Calculated properties

With r2SCAN meta-GGA, we obtain for W incorporated on the Hf sublattice in baddeleyite-type HfO2 (in its lowest form at each charge) (remark: the supercell may bias an open shell's anisotropy; not checked against measurements) a ∂E^f/∂ε_biax, (001) plane, tensile ε > 0, q = +1, E_F = VBM of 109 meV/% and a dE_f/dε (uniaxial stress ∥ [100], tensile ε > 0, q = +1, E_F = E_VBM) of 64 meV/%.
With r2SCAN meta-GGA, we obtain for an interstitial Ta atom in beta-N4Si3 (P63/m, No. 176) (in its lowest form at each charge) (remark: the supercell may bias an open shell's anisotropy; not checked against measurements) a dE_f/dε for biaxial strain in the (001) plane, tension positive, q = 0 of 55 meV/% and a strain derivative of the defect formation energy under uniaxial tension along [100], charge state 0 of 16 meV/%.
Calculations on N on O's site in HfZrO4 (Pc) (an ordered alloy, in its lowest form at each charge) with DD-r2SCAN (remark: the supercell may bias an open shell's anisotropy; not checked against measurements) yield a ∂E^f/∂ε_biax, (001) plane, tensile ε > 0, q = +2, E_F = VBM of -87 meV/% and a dE_f/dε (uniaxial stress ∥ [100], tensile ε > 0, q = +2, E_F = E_VBM) of -21 meV/%.
Calculations on a missing In atom neighboring N incorporated on the O sublattice in cubic In2O3 (in its lowest form at each charge) with HSE06 hybrid DFT (remark: the supercell may bias an open shell's anisotropy; not checked against measurements) yield a min. slope of formation energy vs. (001) biaxial tensile strain across orientational variants of the defect, charge 0 of -81 meV/%, an upper bound over defect orientations of the formation energy change per unit tensile biaxial strain in the (001) plane, defect charge 0 of 11 meV/%, a dE_f/dε for uniaxial stress ∥ [110] (ε > 0 in tension, q = 0, min. over orientations) of -50 meV/% and a highest slope of formation energy vs. tensile strain among defect orientations, uniaxial stress along [110], charge 0 of 57 meV/%.
Calculations on Cr on Al's site in alpha-Al2O3 (R-3c) (in its lowest form at each charge) with HSE06 hybrid DFT (remark: the supercell may bias an open shell's anisotropy; not checked against measurements) yield a ∂E^f/∂ε_biax, (001) plane, tensile ε > 0, q = -1, E_F = VBM of -295 meV/%, a strain derivative of the defect formation energy for uniaxial stress along [100] (tensile strain positive), charge state -1, E_F at the VBM, minimum over defect orientations of -129 meV/% and a max. dE_f/dε over orientations (uniaxial stress ∥ [100], tensile ε > 0, q = -1, E_F = E_VBM) of -79 meV/%.
Calculations on Os incorporated on the Ga sublattice in GaInO4Zn (P2/m, No. 10) (with its cations ordered, in its lowest form at each charge) with DD-r2SCAN (remark: the supercell may bias an open shell's anisotropy; not checked against measurements) yield a ∂E^f/∂ε_biax, (001) plane, tensile ε > 0, q = +2, E_F = VBM of 42 meV/% and a dE_f/dε (uniaxial stress ∥ [100], tensile ε > 0, q = +2, E_F = E_VBM) of 1 meV/%.